Q: What does HSE06 on r2SCAN geometries give for an O atom (bonded to 4 In and 1 Zn; to 3 In and 1 Zn without the defect; 1.66 Å from the defect) at an O vacancy (charge +2; the missing O was bonded to 2 In and 1 Zn; nearest metals In at 2.1 Å, Zn at 2.2 Å, In at 2.3 Å, Zn at 2.9 Å and In at 2.9 Å) in amorphous In-Zn oxide (In:Zn = 1:1) (remark: such values missed their lab check; a learned potential made the glass)?
A: The quadrupole coupling C_Q of ¹⁷O is -1.73 MHz.

Task: estimate the DFT-r2SCAN result for an O atom (bonded to 2 In and 2 Zn; to 2 In, 1 Ga and 1 Zn without the defect; 2.18 Å from the defect) at an O vacancy holding one H (charge -1; as H on metal; the missing O was bonded to 1 In, 1 Ga and 2 Zn; nearest metals Zn at 1.7 Å, Ga at 2.0 Å, Zn at 2.3 Å, In at 2.5 Å and Zn at 3.2 Å) in amorphous InGaZnO4 of low density (4.75 g/cm³) (remark: such values missed their lab check; a learned potential made the glass; it may ionize in a larger cell; metals trap two of the electrons, and in HSE06 such forms are almost never as stable as charge +1).
Answer: quadrupole coupling C_Q of ¹⁷O -1.30 MHz and field-gradient asymmetry η 0.78

Q: What does DFT-r2SCAN give for an O atom (bonded to 3 Ga; 3.03 Å from the defect) at an O vacancy holding one H (charge +1; as H on metal; the missing O was bonded to 1 In and 2 Ga; nearest metals Ga at 1.8 Å, Ga at 2.2 Å, In at 2.5 Å, Ga at 2.8 Å and In at 3.6 Å) in amorphous indium-gallium oxide (1:1 In:Ga) (remark: such values missed their lab check; a learned potential made the glass)?
A: The quadrupole coupling C_Q of ¹⁷O is 4.04 MHz and the field-gradient asymmetry η is 0.11.

Task: estimate the LAK on r2SCAN geometries result for an O atom (bonded to 1 In, 1 Ga and 2 Zn at 1.84 to 2.19 Å) (the lower in coupling of 2 such) in amorphous mixed oxide of indium, gallium and zinc in the atomic proportions 2:1:3 (undefected host, quenched structure no. 2) (remark: such values missed their lab check; a learned potential made the glass).
Answer: quadrupole coupling C_Q of ¹⁷O -1.36 MHz

Task: estimate the HSE06 on r2SCAN geometries result for an O atom (bonded to 1 In and 3 Zn; 2.70 Å from the defect) at interstitial H (charge +1; as a hydroxyl; nearest metals Zn at 2.3 Å, In at 2.5 Å, Zn at 2.7 Å, Zn at 2.7 Å and Zn at 2.8 Å) in amorphous In-Zn oxide (In:Zn = 1:3) (remark: such values missed their lab check; a learned potential made the glass; includes a lasting rearrangement of the glass).
Answer: quadrupole coupling C_Q of ¹⁷O -1.09 MHz

Task: estimate the DFT-r2SCAN result for an O atom (bonded to 3 In and 1 Zn; 3.97 Å from the defect) at interstitial H (charge -1; as a hydroxyl; nearest metals Zn at 2.2 Å, In at 2.4 Å, In at 2.6 Å, In at 2.7 Å and Ga at 3.0 Å) in amorphous mixed oxide of indium, gallium and zinc in the atomic proportions 3:1:2 (remark: such values missed their lab check; a learned potential made the glass; metals trap two of the electrons, and in HSE06 such forms are almost never as stable as charge +1; the sign means little, as η is near 1).
Answer: quadrupole coupling C_Q of ¹⁷O 1.81 MHz and field-gradient asymmetry η 0.96

Task: estimate the LAK on r2SCAN geometries result for an O atom (bonded to 3 Zn at 1.83 to 1.89 Å) in amorphous mixed oxide of indium, gallium and zinc in the atomic proportions 1:3:6 (undefected host, quenched structure no. 3) (remark: such values missed their lab check; a learned potential made the glass).
Answer: quadrupole coupling C_Q of ¹⁷O 4.57 MHz

Task: estimate the HSE06 on r2SCAN geometries result for an O atom (bonded to 3 In; 3.21 Å from the defect) at an O vacancy holding one H (charge +1; as H on metal; the missing O was bonded to 4 In; nearest metals In at 1.9 Å, In at 2.2 Å, In at 2.3 Å, In at 2.5 Å and In at 3.7 Å) in amorphous In2O3 (remark: such values missed their lab check; a learned potential made the glass).
Answer: quadrupole coupling C_Q of ¹⁷O 4.66 MHz

Task: estimate the LAK on r2SCAN geometries result for an O atom (bonded to 3 In and 1 Zn at 2.00 to 2.31 Å) in amorphous In-Ga-Zn oxide (In:Ga:Zn = 5:1:3) (defect-free, quenched sample 2) (remark: such values missed their lab check; a learned potential made the glass).
Answer: quadrupole coupling C_Q of ¹⁷O -1.90 MHz

Q: What does r2SCAN with semicore states give for an O atom (bonded to 3 Ga at 1.83 to 1.95 Å) in amorphous mixed oxide of indium, gallium and zinc in the atomic proportions 1:2:1 (undefected host, quenched structure no. 3) (remark: such values missed their lab check; a learned potential made the glass)?
A: The quadrupole coupling C_Q of ¹⁷O is 6.95 MHz.

Task: estimate the HSE06 on r2SCAN geometries result for an O atom (bonded to 2 In and 2 Zn; 2.58 Å from the defect) at interstitial H (charge -1; as H on metal; nearest metals Zn at 1.6 Å, In at 2.0 Å, Zn at 2.3 Å, Zn at 2.8 Å and In at 3.3 Å) in amorphous In-Zn oxide (In:Zn = 1:2) (remark: such values missed their lab check; a learned potential made the glass; usually not the lowest form at this charge).
Answer: quadrupole coupling C_Q of ¹⁷O 2.37 MHz

Task: estimate the HSE06 on r2SCAN geometries result for an O atom (bonded to 1 Ga and 2 Zn at 1.81 to 1.93 Å) in amorphous gallium-zinc oxide (1:1 Ga:Zn) (undefected host, quenched structure no. 1) (remark: such values missed their lab check; a learned potential made the glass).
Answer: quadrupole coupling C_Q of ¹⁷O 5.01 MHz

Q: What does LAK on r2SCAN geometries give for an O atom (bonded to 2 In, 1 Ga and 1 Zn at 1.94 to 2.38 Å) in amorphous mixed oxide of indium, gallium and zinc in the atomic proportions 4:2:3 (undefected host, quenched structure no. 4) (remark: such values missed their lab check; a learned potential made the glass)?
A: The quadrupole coupling C_Q of ¹⁷O is 3.13 MHz.

Q: What does HSE06 on r2SCAN geometries give for an O atom (bonded to 3 In and 1 Zn; 3.90 Å from the defect) at interstitial H (charge -1; as a hydroxyl; nearest metals Ga at 2.5 Å, Zn at 2.7 Å, In at 2.8 Å, Ga at 3.4 Å and Zn at 3.6 Å) in amorphous In-Ga-Zn oxide (In:Ga:Zn = 1:1:4) (remark: such values missed their lab check; a learned potential made the glass; metals trap two of the electrons, and in HSE06 such forms are almost never as stable as charge +1; includes a lasting rearrangement of the glass)?
A: The quadrupole coupling C_Q of ¹⁷O is 2.53 MHz.

Task: estimate the HSE06 on r2SCAN geometries result for an O atom (bonded to 1 In and 2 Ga; 3.77 Å from the defect) at an O vacancy (charge +2; the missing O was bonded to 2 In and 2 Ga; nearest metals Ga at 2.0 Å, In at 2.4 Å, In at 3.0 Å, Ga at 3.1 Å and In at 3.3 Å) in amorphous indium-gallium oxide (1:5 In:Ga) (remark: such values missed their lab check; a learned potential made the glass; includes a lasting rearrangement of the glass).
Answer: quadrupole coupling C_Q of ¹⁷O 5.58 MHz

Task: estimate the LAK on r2SCAN geometries result for an O atom (bonded to 1 Ga and 2 Zn at 1.80 to 1.93 Å) in amorphous gallium-zinc oxide (1:2 Ga:Zn) (undefected host, quenched structure no. 2) (remark: such values missed their lab check; a learned potential made the glass).
Answer: quadrupole coupling C_Q of ¹⁷O 3.73 MHz